Simulation summary

According to r²SCAN+D3(BJ), C2H6Cd in P21/c (at p = 6 GPa) has a lowest Γ-point phonon frequency excluding acoustic modes (imaginary reported as negative) of 39.85 cm^-1.
According to r²SCAN+D3(BJ), C6H4N2Se in P21/c has a lowest Γ-point phonon frequency excluding acoustic modes (imaginary reported as negative) of 31.58 cm^-1.
According to MACE-MPA-0 (machine-learned potential), ScCo2Ga4 in R-3m has a lowest Γ-point phonon frequency excluding acoustic modes (imaginary reported as negative) of 104.7 cm^-1.
According to SevenNet-l3i5 (machine-learned potential), CoNi2Ge in P4/mmm has a lowest Γ-point phonon frequency excluding acoustic modes (imaginary reported as negative) of 125.9 cm^-1.